Computed values

At the MS-PBEl level, ordered Cs1.5Rb0.5CuP (Pm) shows a formation energy of -0.24 eV per atom. At the HSE06 hybrid DFT level, Gd2MnNi2 (Immm) (remark: doubtful: it relaxed to a cell whose proportions differ from the given one's by over 8%) shows a formation energy of -0.29 eV per atom.